formula	symmetry	case	functional	distance from Si to In (the 4 nearest In) [Å]	stretching force constant between Si and In (the 4 nearest In) [eV/Å²]
zinc-blende InP	F-43m	Si on P's site, charge -1	HSE06	2.54	7.5